Computed values

compound  space group  method  formation enthalpy [eV atom⁻¹]
ZrCu  P-6m2  r²SCAN  0.21